Simulation summary

When a sheet of Sb4Se3Te3 is calculated with WC (remark: doubtful), the E_vac − E_VBM is 5.01 eV.